Calculated properties

1. Al(MeCp) adsorbed on Al-terminated D023-ZrAl3(110): RPBE//rev-vdW-DF2 (remark: the same calculation in rev-vdW-DF2 missed its lab check) adsorption energy (negative if bound) -1.17 eV, formation energy (against Al(s), CH4(g) and H2(g)) 6.73 eV
2. Si-terminated HfSi(210) slab with SiCl3N(CH3)2 adsorbed (bulk axes b < c < a): r2SCAN+rVV10//rev-vdW-DF2 (remark: the same calculation in rev-vdW-DF2 missed its lab check) adsorption energy (negative if bound) -0.99 eV, formation energy (against CH4(g), NH3(g), SiH4(g), HCl(g) and H2(g)) -2.00 eV
3. AsH3 adsorbed on bare AlN(10-10), coverage 1.08 per nm², intact: rev-vdW-DF2//r2SCAN+rVV10 (remark: not checked against measurements; at best metastable, as a reacted form is lower in r2SCAN+rVV10) adsorption energy (negative if bound) -0.84 eV
4. MoF6 on Si-terminated tetragonal MoSi2(112) with 7.3 preadsorbed H atoms per nm², 1.24 nm² cell: optB88-vdW//rev-vdW-DF2 (remark: the same calculation in rev-vdW-DF2 missed its lab check on clean surfaces; the layer rearranges into a higher form than its reference, and a lower one may exist; a ligand has nearly left the adsorbed molecule) adsorption energy (negative if bound) -2.18 eV, change in adsorption energy from the clean surface (positive if weaker) 0.51 eV
5. HfI4 adsorbed on the clean m-HfO2(-111) surface, coverage 0.76 per nm², intact: HSE06-D3//r2SCAN+rVV10 (remark: not checked against measurements) adsorption energy (negative if bound) -4.55 eV
6. Al(N(CH3)2)3 adsorbed on Al-terminated θ-CuAl2(001) precovered with 2.2 acac per nm², 1.83 nm² cell, acac: acetylacetonate: RPBE//rev-vdW-DF2 (remark: the same calculation in rev-vdW-DF2 missed its lab check on clean surfaces; the surface itself rearranges; the layer rearranges into a higher form than its reference, and a lower one may exist; the layer has a lower arrangement that the search missed) adsorption energy (negative if bound) 2.03 eV, change in adsorption energy from the clean surface (positive if weaker) 3.10 eV
7. SiCl4 adsorbed on Si-terminated tetragonal WSi2(112) precovered with 2.4 O per nm², 1.24 nm² cell: r2SCAN+rVV10//rev-vdW-DF2 (remark: the same calculation in rev-vdW-DF2 missed its lab check on clean surfaces; the layer rearranges into a lower form than its reference) adsorption energy (negative if bound) -0.47 eV, change in adsorption energy from the clean surface (positive if weaker) -0.04 eV
8. GaMe3 adsorbed on Ge(100)-(2×1), with one SH and one H on each dimer, and every SH on the same side of the row, coverage 0.78 per nm², intact: HSE06-D3//r2SCAN+rVV10 (remark: not checked against measurements; at best metastable, as a reacted form is lower in r2SCAN+rVV10) adsorption energy (negative if bound) -0.69 eV